CoNi₇ (space group Fm-3m, no. 225)
functional: HSE06 hybrid DFT
calculated bandgap: 0.00 eV